Crystal, Symmetry, System, Method, Computed band gap Eg [eV]
trigonal CdHgTe2, "P3m1, no. 156", +0.5% biaxial strain in the (0001) plane, DFT (PBEsol), 0.0